r2SCAN predicts that intermetallic Sr2AgCd (space group Amm2, no. 38) (on the lattice of Sr2AgZn) has a lowest ω_opt(Γ) (< 0 if imaginary) of 69.00 cm-1.
PET-MAD-S 1.6 (machine-learned potential) gives the tin silicide Sn9Si (space group R3m, no. 160) (+2% biaxial strain in the (0001) plane) a lowest ω_opt(Γ) (< 0 if imaginary) of 27.32 cm-1.
PBEsol gives potassium zinc chloride (space group I4/mmm, no. 139) (on the lattice of Rb2ZnCl4) a lowest ω_opt(Γ) (< 0 if imaginary) of 49.45 cm-1.
r2SCAN gives intermetallic CaNi2Cd (space group R-3m, no. 166) (on the lattice of BaNi2Cd) a lowest ω_opt(Γ) (< 0 if imaginary) of 61.89 cm-1.